Simulation summary

When Eu2ZnH4Br2 (C2/c, monoclinic) is calculated with DFT (r2SCAN), the heat of formation is -1.01 eV atom⁻¹. We ran r²SCAN+D4 on C5H10PN (Cm, monoclinic) and found that its net magnetization is 0.00 μ_B/atom. When SrFe2Se4 (I422, tetragonal) is calculated with r²SCAN+rVV10, the net magnetization is 0.00 μ_B/atom. When Pb(SeO3)2 (P2_1/c, monoclinic) is calculated with DFT (r2SCAN), the volume per atom is 16.2 Å³ per atom. When CsKPtP2 (Pc, monoclinic) is calculated with hybrid DFT (HSE06), the theoretical band gap Eg is 0.00 eV. We ran DFT (r2SCAN) on Ca2C (Pnma, orthorhombic) and found that its heat of formation is 0.27 eV atom⁻¹. When BeH(BH4) (I2_12_12_1, orthorhombic) is calculated with DFT (r2SCAN), the heat of formation is -0.10 eV atom⁻¹. When PSI2Br (Pnma, orthorhombic) is calculated with r²SCAN+D4, the lattice energy is 78.0 kJ mol⁻¹ and the non-dispersion-corrected lattice energy is 40.6 kJ mol⁻¹. We ran r²SCAN+U on Sr2CoTiO6 (Fm-3m, cubic) and found that its volume per atom is 11.2 Å³ per atom. We ran DFT (r2SCAN) on Ac2HAsO2 (Imm2, orthorhombic) and found that its volume per atom is 20.0 Å³ per atom. When LiMn2Rh5Sb2 (R3m, rhombohedral) is calculated with DFT (r2SCAN), the maximum on-site magnetic moment is 3.99 μ_B, the net magnetization is 0.80 T, the absolute DOS spin polarization at EF is 60 % and the energetic preference for ferromagnetism over the lowest-lying alternative ordering is 26 meV per magnetic atom. When Cs4MgP2 (R-3m) is calculated with r²SCAN+rVV10, the heat of formation is -0.47 eV atom⁻¹. When ScMnCoNi3 (R3m, rhombohedral) is calculated with DFT (r2SCAN), the density is 7.21 g/cm3, the decomposition energy ΔEd (compound minus competing phases) is 11 meV/atom, the atomization energy per atom is 4.66 eV atom⁻¹ and the D(EF) is 0.45 per eV per atom. When double half-Heusler Ti2FeNiSb2 is calculated with DFT (r2SCAN), the heat of formation is -0.58 eV atom⁻¹. We ran DFT (r2SCAN) on Y2Th2O7 (R-3m) and found that its heat of formation is -3.98 eV atom⁻¹. When LaBi2I4Br (P2_1/m, monoclinic) is calculated with r²SCAN+rVV10, the volume per atom is 39.2 Å³ per atom.